Calculated properties

* V3W6Cr2, (110) film, about 8 Å thick (on the ordered crystal's own axes), with Mn for the outermost Cr: PBEsol work function Φ 4.63 eV
* SrLa₄Ag₅ intermetallic, thin film exposing the (110) face, around 8 angstroms thick, outermost silver swapped out for gold: r²SCAN near-Fermi-level density of states (DOS, window half-width ≈ 0.2 eV) 0.890 states/eV per atom
* Ge7C (R3m), neutral Ge vacancy (site 1 of 3), under -1.6% of biaxial strain in the (111) plane, 32-atom cell: GFN1-xTB (tight binding) (remark: doubtful: it relaxed to a cell whose proportions differ from the given one's by over 8%) near-Fermi-level density of states (DOS, window half-width ≈ 0.4 eV) 0.432 states/eV per atom
* Ga₂Al₃O₈ (gallium aluminum oxide) (C2/m, #12), (100) surface, 9.0 Å thick: HSE06 work function Φ 7.60 eV
* SnSi5C2Ge4 (P3m1), neutral Ge vacancy (site 3 of 4), 36-atom cell: r²SCAN near-Fermi-level density of states (DOS, window half-width ≈ 0.4 eV) 0.180 states/eV per atom
* Co₂Pt₃Ni intermetallic (P4/mmm, #123), Fe_Co (site 1 of 3), Fe doping level: 12.5%: r²SCAN unit-cell parameter a 2.689 Å, c-axis length 22.08 Å, mean dopant–neighbour distance over the 12 closest atoms 2.665 Å, relative change in mean atomic volume 0.331 %
* Te₂As₂Se (R3̄m, #166), ultrathin sheet, 3 ML: r2SCAN+D3(BJ) valence band maximum below the vacuum level 4.86 eV
* Ta₃Sn intermetallic (Pm3̄n, #223), Lu_Sn, substituted fraction x = 1/8: HISS near-Fermi-level density of states (DOS, window half-width ≈ 0.4 eV) 0.682 states/eV per atom
* LiZrNiIn (F-43m), neutral Zr vacancy, 32-atom cell, from the pure elements: r2SCAN+rVV10 E_form 2.12 eV
* Sc₂Ir₆B (scandium iridium boride) (Fm3̄m, #225): HSE06 B0 278 GPa
* Zr3TaS8 (R-3m), Nb substituting for Ta, 1 in 4: r2SCAN+rVV10+SOC substitution energy 0.08 eV
* CuInCl₄ (copper indium chloride) (I4̄, #82): PBEsol (remark: doubtful) orientationally averaged electronic relative permittivity εr,∞ 3.688, zero-frequency electronic refractive index (directional average) 1.920
* MoGaO₄ (molybdenum gallium oxide) (I4₁md, #109), (110) surface, 4.6 Å thick: HSE06 magnetic moment 0.17 μB per atom
* SnSe (tin selenide), Ga_Sn in a sheet, substituted fraction x = 1/18: BLYP work function Φ 3.82 eV
* Sr2HFCl2 (P-4m2), I substituting for Cl, 1 in 16: HSE06 substitution energy 1.55 eV
* Rb₂AsOF₅ (I4mm, #107), (100) surface, 11.8 Å thick: HSE06 electron affinity 1.93 eV